DFT results

When a W-on-Al substitution (W_Al) in zinc-blende AlAs (F-43m, no. 216) (each chemical potential set to the energy per atom of the pure element) is calculated with rev-vdW-DF2 with HSE06 band edges (remark: not checked against measurements), the formation energy (EF = Eg/2) is 4.05 eV and the most stable charge state with the Fermi level at midgap is 1 e.
When a C-on-N substitution (C_N) in GaAl7N8 (Cm, no. 8) (chemically ordered alloy, host site 2a with 3 Al/1 Ga coordination, d_avg = 1.91 Å, Δμ = 0 relative to the pure elements) is calculated with HSE06 hybrid DFT (remark: not checked against measurements), the formation energy (EF = Eg/2) is 3.80 eV, the most stable charge state with the Fermi level at midgap is -1 e, the formation energy in the +1 charge state with the Fermi level at the valence band maximum is 4.27 eV, the formation energy in the 0 charge state with the Fermi level at the valence band maximum is 4.88 eV and the formation energy in the -1 charge state with the Fermi level at the valence band maximum is 6.41 eV.
When Ti in an interstitial position (Ti_i) in zeta-Nb2O5 (each chemical potential set to the energy per atom of the pure element) is calculated with rev-vdW-DF2 with HSE06 band edges (remark: a lower state may be missing; not checked against measurements), the formation energy (EF = Eg/2) is -7.37 eV and the most stable charge state with the Fermi level at midgap is 4 e.
We ran HSE06 hybrid DFT on Si on Se's site in GeAsSe (Pnna) (with the pure elements as reservoirs) (remark: not checked against measurements) and found that its formation energy (EF = Eg/2) is 2.28 eV, its most stable charge state with the Fermi level at midgap is 0.00 e, its formation energy in the +2 charge state with the Fermi level at the valence band maximum is 1.08 eV, its formation energy in the 0 charge state with the Fermi level at the valence band maximum is 2.28 eV and its formation energy in the -2 charge state with the Fermi level at the valence band maximum is 5.90 eV.
We ran r²SCAN+rVV10 with HSE06 band edges on O in an interstitial position (O_i) in In4AsP3 (P-43m, no. 215) (ordered alloy, chemical potentials referenced to the elemental phases) (remark: a lower state may be missing; not checked against measurements) and found that its formation energy (EF = Eg/2) is -1.38 eV and its most stable charge state with the Fermi level at midgap is 0.00 e.
When Al on Bi's site in rhombohedral Bi2Te3 (R-3m) (with the pure elements as reservoirs) is calculated with HSE06 hybrid DFT (remark: not checked against measurements), the formation energy (EF = Eg/2) is -0.32 eV, the most stable charge state with the Fermi level at midgap is 0.00 e and the formation energy in the 0 charge state with the Fermi level at the valence band maximum is -0.32 eV.
When Na in an interstitial position (Na_i) in Ta3N5 (Cmcm, no. 63) (each chemical potential set to the energy per atom of the pure element) is calculated with r²SCAN with HSE06 band edges (remark: a lower state may be missing; not checked against measurements), the formation energy (EF = Eg/2) is -1.50 eV and the most stable charge state with the Fermi level at midgap is 1 e.
We ran r²SCAN+rVV10 with HSE06 band edges on Cu in an interstitial position (Cu_i) in wurtzite CdSe (each chemical potential set to the energy per atom of the pure element) (remark: a lower state may be missing; not checked against measurements) and found that its formation energy (EF = Eg/2) is 0.67 eV and its most stable charge state with the Fermi level at midgap is 1 e.
When Ar in an interstitial position (Ar_i) in zinc-blende GeSi (each chemical potential set to the energy per atom of the pure element) is calculated with HSE06 hybrid DFT (remark: a lower state may be missing; not checked against measurements), the formation energy (EF = Eg/2) is 5.86 eV, the most stable charge state with the Fermi level at midgap is 0.00 e and the formation energy in the 0 charge state with the Fermi level at the valence band maximum is 5.86 eV.
When P on Hf's site in HfZrO4 (P21) (an ordered alloy, with the pure elements as reservoirs) is calculated with HSE06 hybrid DFT (remark: a hybrid suits this metal reservoir poorly; not checked against measurements), the formation energy (EF = Eg/2) is 6.54 eV, the most stable charge state with the Fermi level at midgap is 1 e, the formation energy in the +1 charge state with the Fermi level at the valence band maximum is 3.67 eV and the formation energy in the -1 charge state with the Fermi level at the valence band maximum is 10.40 eV.
We ran rev-vdW-DF2 with HSE06 band edges on a Fe-on-Ba substitution (Fe_Ba) in tetragonal perovskite BaTiO3 (each chemical potential set to the energy per atom of the pure element) (remark: the perfect host is probably unstable at 0 K; not checked against measurements) and found that its formation energy (EF = Eg/2) is 5.16 eV and its most stable charge state with the Fermi level at midgap is 1 e.
When a W-on-Mo substitution (W_Mo) in 2H-MoSe2 (each chemical potential set to the energy per atom of the pure element) is calculated with rev-vdW-DF2 with HSE06 band edges (remark: not checked against measurements), the formation energy (EF = Eg/2) is 0.37 eV and the most stable charge state with the Fermi level at midgap is 0.00 e.
When Sb on W's site in WO3 (P21/c) (with the pure elements as reservoirs) is calculated with r²SCAN with HSE06 band edges (remark: not checked against measurements), the formation energy (EF = Eg/2) is 5.19 eV and the most stable charge state with the Fermi level at midgap is -1 e.
When Fe on Si's site in 3C-SiC (F-43m) (with the pure elements as reservoirs) is calculated with HSE06 hybrid DFT (remark: a hybrid suits this metal reservoir poorly; not checked against measurements), the formation energy (EF = Eg/2) is 3.77 eV, the most stable charge state with the Fermi level at midgap is -1 e, the formation energy in the +2 charge state with the Fermi level at the valence band maximum is 3.20 eV, the formation energy in the +1 charge state with the Fermi level at the valence band maximum is 3.30 eV, the formation energy in the 0 charge state with the Fermi level at the valence band maximum is 3.88 eV and the formation energy in the -1 charge state with the Fermi level at the valence band maximum is 4.89 eV.
We ran rev-vdW-DF2 with HSE06 band edges on a N-on-S substitution (N_S) in wurtzite CdS (P6_3mc, no. 186) (each chemical potential set to the energy per atom of the pure element) (remark: not checked against measurements) and found that its formation energy (EF = Eg/2) is 3.31 eV and its most stable charge state with the Fermi level at midgap is -1 e.
We ran r²SCAN with HSE06 band edges on a Gd-on-Ga substitution (Gd_Ga) in ZnInGaO4 (R3m, no. 160) (each chemical potential set to the energy per atom of the pure element) (remark: the guest's 4f shell is frozen; not checked against measurements) and found that its formation energy (EF = Eg/2) is -2.67 eV and its most stable charge state with the Fermi level at midgap is 0.00 e.
When a Sb-on-Zr substitution (Sb_Zr) in tetragonal ZrO2 (each chemical potential set to the energy per atom of the pure element) is calculated with rev-vdW-DF2 with HSE06 band edges (remark: not checked against measurements), the formation energy (EF = Eg/2) is 6.98 eV and the most stable charge state with the Fermi level at midgap is 1 e.
We ran r²SCAN with HSE06 band edges on Co in an interstitial position (Co_i) in wurtzite AlN (P6_3mc, no. 186) (each chemical potential set to the energy per atom of the pure element) (remark: a lower state may be missing; not checked against measurements) and found that its formation energy (EF = Eg/2) is 5.04 eV and its most stable charge state with the Fermi level at midgap is 1 e.
When H in an interstitial position (H_i) in B4C (Cm, no. 8) (each chemical potential set to the energy per atom of the pure element) is calculated with rev-vdW-DF2 with HSE06 band edges (remark: a lower state may be missing; not checked against measurements), the formation energy (EF = Eg/2) is 1.80 eV and the most stable charge state with the Fermi level at midgap is 1 e.
When a Cd-on-Bi substitution (Cd_Bi) in Aurivillius-phase SrBi2Ta2O9 (Cmc2_1, no. 36) (each chemical potential set to the energy per atom of the pure element) is calculated with r²SCAN with HSE06 band edges (remark: not checked against measurements), the formation energy (EF = Eg/2) is 1.08 eV and the most stable charge state with the Fermi level at midgap is -1 e.
We ran r²SCAN with HSE06 band edges on a Cl-on-O substitution (Cl_O) in YAG (Y3Al5O12) (each chemical potential set to the energy per atom of the pure element) (remark: not converged with the cell's size; not checked against measurements) and found that its formation energy (EF = Eg/2) is 3.84 eV and its most stable charge state with the Fermi level at midgap is 1 e.
When a Mo-on-Sr substitution (Mo_Sr) in cubic SrTiO3 (each chemical potential set to the energy per atom of the pure element) is calculated with r²SCAN with HSE06 band edges (remark: not checked against measurements), the formation energy (EF = Eg/2) is 2.62 eV and the most stable charge state with the Fermi level at midgap is 4 e.
When a Ru-on-Al substitution (Ru_Al) in CuAu-ordered GaAlAs2 (ordered alloy, chemical potentials referenced to the elemental phases) is calculated with r²SCAN with HSE06 band edges (remark: not checked against measurements), the formation energy (EF = Eg/2) is 2.75 eV and the most stable charge state with the Fermi level at midgap is 0.00 e.
We ran rev-vdW-DF2 with HSE06 band edges on Ni on W's site in 2H-WS2 (P63/mmc) (with the pure elements as reservoirs) (remark: a lower state may be missing; not checked against measurements) and found that its formation energy (EF = Eg/2) is 4.26 eV and its most stable charge state with the Fermi level at midgap is -1 e.